Computed values

## Ta$_3$Co$_2$In$_3$ [P$\bar{6}$2m]
BLYP results
mean density of states in a window of roughly ±0.2 eV centred on E$_F$: 0.543 states/eV per atom
spin polarization near E$_F$: -18.27 %
max. atomic spin moment m$_s$: 0.734 μ_B

## LaNi$_2$Ge [R$\bar{3}$m]
HSE06 results
remark: doubtful: it includes the strain energy of another functional's geometry
ΔH$_f$: -0.60 eV/atom

## InGaPSb [R3m], +3.6% uniaxial strain along [0001], other dimensions held
r2SCAN results
average nearest-neighbor distance ⟨d$_{NN}$⟩: 2.612 angstrom
minimum distance from Ga to its nearest neighbors: 2.557 angstrom
largest Ga–ligand distance in the first coordination shell: 2.737 angstrom

## BaPdGaSi$_2$ [I4mm]
PBEsol results
mean density of states in a window of roughly ±0.2 eV centred on E$_F$: 0.326 states/eV per atom
arithmetic mean of the Voigt and Reuss shear moduli: 44.48 GPa
polycrystalline Young's modulus (Hill): 112.8 GPa
elastic stiffness c11: 143.5 GPa
elastic stiffness c12: 39.70 GPa
elastic stiffness c13: 57.78 GPa